Crystal, System, Functional, Remark, Result
(101) face of α-cristobalite (SiO2) bearing 4.9 single silanol groups per square nanometer, "reaction O-H* + MoCl5 → O-MoCl4* + HCl, 1.63 nm² surface unit cell, gas-phase pressure of 10 Pa", transition-state theory on rev-vdW-DF2//r²SCAN+rVV10, this method missed its lab check on sticking probabilities; a higher saddle may lie on the way, log10 of the back-reaction rate constant in s⁻¹ at 250 °C 12.6; log10 of the reaction probability per surface collision at 250 °C 0.0
"Cu2O(100) model of the Cu native oxide, with 5.6 bridging OH sites per nm²", "reaction C4H9S* + H2 → BuSH + H* at a full inhibitor layer of butanethiol (bound by BuSH + OH* → C4H9S* + H2O; 5.6 per nm²), 1.43 nm² surface unit cell, gas-phase pressure of 10 Pa", transition-state theory on rev-vdW-DF2//r²SCAN+rVV10, r2SCAN+rVV10 missed its lab check on layers' densities and losses; a higher saddle may lie on the way, log10 of the back-reaction rate constant in s⁻¹ at 250 °C 7.8; log10 of the reaction probability per surface collision at 250 °C -18.6
"hydroxylated ZrO2(-111) in the monoclinic phase, with 4.5 bridging OH/nm²", "reaction O-H* + Hf(NMe2)4 → O-Hf(NMe2)3* + HNMe2 (Hf(NMe2)4 = tetrakis(dimethylamido)hafnium), 1.33 nm² surface unit cell, gas-phase pressure of 10 Pa", transition-state theory on HSE06-D3(BJ)//r²SCAN+rVV10, r2SCAN+rVV10 missed its lab check on sticking probabilities, log10 of the back-reaction rate constant in s⁻¹ at 250 °C 6.7; log10 of the reaction probability per surface collision at 250 °C 0.0
"amorphous Si2N2O surface terminated with 1.7 NH2, 3.4 OH and 3.4 NH groups per nm²", "reaction O-H* + MoOCl4 → O-MoOCl3* + HCl, 1.18 nm² surface unit cell, gas-phase pressure of 10 Pa", transition-state theory on HSE06-D3(BJ)//r²SCAN+rVV10, r2SCAN+rVV10 missed its lab check on sticking probabilities; its edge-sharing tetrahedra may be unusually reactive; one patch of a glass that a learned potential made; the adsorbed by-product has given its proton to another atom; the slab has a lower form, log10 of the back-reaction rate constant in s⁻¹ at 250 °C 7.7
clean tungsten (110) surface, "reaction [C4H10O3P]H* + MoO2Cl2 → [C4H10O3P]MoOCl2(OH)* at a full inhibitor layer of butylphosphonic acid (bound by BuPO3H2 → PC4H10O3* + ½ H2; 5.4 per nm²), 1.48 nm² surface unit cell, gas-phase pressure of 10 Pa", transition-state theory on rev-vdW-DF2//r²SCAN+rVV10, not checked against measurements; with estimated vibrations, log10 of the back-reaction rate constant in s⁻¹ at 400 °C 11.2
amorphous Si3N4 with surface densities of 4.3 NH2 and 4.3 NH per nm², "reaction N-H* + MoO2Cl2 → N-MoO2Cl* + HCl at a full inhibitor layer of benzenethiol (bound by PhSH + NH2* → C6H5S* + NH3; 3.4 per nm²), less one molecule per cell,, 1.16 nm² surface unit cell, gas-phase pressure of 10 Pa", transition-state theory on HSE06-D3(BJ)//r²SCAN+rVV10, not checked against measurements; its edge-sharing tetrahedra may be unusually reactive; one patch of a glass that a learned potential made; other bonds change too; the slab has a lower form; with estimated vibrations, "log10 of the back-reaction rate constant in s⁻¹ at 400 °C 5.6; Ea for desorption of the gaseous product (Arrhenius, 400 °C) 0.76 eV; 400 °C desorption rate constant of the gaseous product, as log10(k/s⁻¹) 9.4"
bare Ru(0001), "reaction HfI4 → HfI3* + I* at a full inhibitor layer of acetylacetone (enol) (bound by Hacac → C5H7O2* + ½ H2; 2.5 per nm²), less one molecule per cell,, 1.57 nm² cell, gas at 10 Pa", transition-state theory on rev-vdW-DF2//r²SCAN+rVV10, "not checked against measurements; from a constrained structure, not a true saddle; the inhibitors move aside, over an unknown barrier; with estimated vibrations", log10 of the back-reaction rate constant in s⁻¹ at 250 °C 12.2; log10 of the reaction probability per surface collision at 250 °C 0.0
clean copper (111) surface, "reaction HfCp(NMe2)3 → C11H22HfN3* + H* (by C-H scission; HfCp(NMe2)3 = (cyclopentadienyl)tris(dimethylamido)hafnium) at a full inhibitor layer of iodoethane (bound by EtI → C2H5* + I*; 2.7 per nm²), less one molecule per cell,, 1.48 nm² surface unit cell, gas-phase pressure of 10 Pa", transition-state theory on optB88-vdW//r²SCAN+rVV10, "not checked against measurements; a product has no bond to the surface, and might desorb; with estimated vibrations", log10 of the back-reaction rate constant in s⁻¹ at 250 °C 11.0
amorphous HfO2 with 6.7 OH/nm², "reaction O-H* + Hf(OtBu)4 → O-Hf(OtBu)3* + tBuOH (Hf(OtBu)4 = tetrakis(tert-butoxo)hafnium) at a full inhibitor layer of trimethoxy(propyl)silane (bound by Si(nPr)(OMe)3 + H* → SiC5H13O2* + CH4O; 2.5 per nm²), less one molecule per cell,, 1.19 nm² surface unit cell, gas-phase pressure of 10 Pa", transition-state theory on r²SCAN+rVV10, "not checked against measurements; from a constrained structure, not a true saddle; one patch of a glass that a learned potential made; the top may be a constrained point on the way into the layer; with estimated vibrations", log10 of the back-reaction rate constant in s⁻¹ at 250 °C 7.7; log10 of the reaction probability per surface collision at 250 °C -12.5
"amorphous MoO3 with an OH density of 4.1 nm⁻², as a model of native Mo oxide", "reaction MoF6 → MoF5* + F* (with one of the surface's OH pulled off it and onto the Mo, so that the unit has no bond to the surface), 1.46 nm² surface unit cell, gas-phase pressure of 10 Pa", transition-state theory on rev-vdW-DF2//r²SCAN+rVV10, "this method missed its lab check on sticking probabilities; a product has no bond to the surface, and might desorb; from a constrained structure, not a true saddle; one patch of a glass that a learned potential made; with estimated vibrations", log10 of the back-reaction rate constant in s⁻¹ at 250 °C 7.3
bare Mo(110), "reaction Mo(NtBu)2(NMe2)2 → Mo(NtBu)2(NMe2)* + NMe2* (Mo(NtBu)2(NMe2)2 = bis(tert-butylimido)bis(dimethylamido)molybdenum) at a full inhibitor layer of trimethoxy(propyl)silane (bound by Si(nPr)(OMe)3 → SiC5H13O2* + CH2O* + ½ H2; 2.0 per nm²), 1.54 nm² cell, gas at 10 Pa", transition-state theory on r²SCAN+rVV10, "not checked against measurements; a product has no bond to the surface, and might desorb; the inhibitors move aside, over an unknown barrier; with estimated vibrations", log10 of the back-reaction rate constant in s⁻¹ at 250 °C 0.9
amorphous Ta2O5 with 4.7 OH/nm², "reaction O-H* + MoO2Cl2 → O-MoO2Cl* + HCl at a full inhibitor layer of acetic acid (bound by AcOH + OH* → C2H3O2* + H2O; 3.9 per nm²), less one molecule per cell,, 1.27 nm² surface unit cell, gas-phase pressure of 10 Pa", transition-state theory on optB88-vdW//r²SCAN+rVV10, "not checked against measurements; from a constrained structure, not a true saddle; one patch of a glass that a learned potential made; other bonds change too; the slab has a lower form; with estimated vibrations", log10 of the back-reaction rate constant in s⁻¹ at 400 °C 8.6